According to LDA, ordered HgSe0.8Te0.2 (I-4m2) has a bulk modulus B of 55 GPa.

At the GFN1-xTB (tight binding) level, hcp Cu shows a bulk modulus B of 73 GPa. When Cu (Fm-3m) is measured, the bulk modulus is 140 GPa (293 K, soft).

According to PBEsol, CGa2S (P3m1) has a bulk modulus B of 96 GPa.

According to MACE-MPA-0 (machine-learned potential), Nb2Cd3P4 (niobium cadmium phosphide) (P-43m) has a bulk modulus B of 83 GPa.

At the optB88-vdW level, intermetallic AuAgSc2 (Fm-3m) shows a bulk modulus B of 99 GPa.

According to WC, cadmoselite (CdSe) has a bulk modulus B of 53 GPa. Experimentally, it has a bulk modulus of 53 GPa.

At the PET-OMat-S (machine-learned potential) level, CdHg2Zn5Te8 (cadmium mercury zinc telluride) (Pm) shows a bulk modulus B of 38 GPa.

According to PET-OMat-S (machine-learned potential), Ge2Hg3K2Se8 (C2) has a bulk modulus B of 14 GPa.

At the MACE-MPA-0 (machine-learned potential) level, intermetallic TaNbV3Mn (R3m) shows a bulk modulus B of 217 GPa.

According to SCAN, c-Si has a bulk modulus B of 97 GPa. Measurements on it find a bulk modulus of 98.8 GPa (isothermal).

According to PBE, erniggliite (As2S6SnTl2) has a bulk modulus B of 24 GPa.

At the PBE level, Rb2WCl6 (rubidium tungsten chloride) (Fm-3m) shows a bulk modulus B of 11 GPa.